DFT results

1. Al$_{2}$Au$_{2}$Y in I4/mmm, no. 139: optB88-vdW formation energy -0.72 eV/atom
2. PdLaAs in P6$_{3}$/mmc, no. 194: TM formation energy -1.27 eV/atom
3. CoRuZrSc in P4mm, no. 99: r2SCAN formation energy -0.49 eV/atom
4. HgAu$_{2}$SiS$_{2}$Se$_{2}$ in Fmm2, no. 42: LDA formation energy -0.18 eV/atom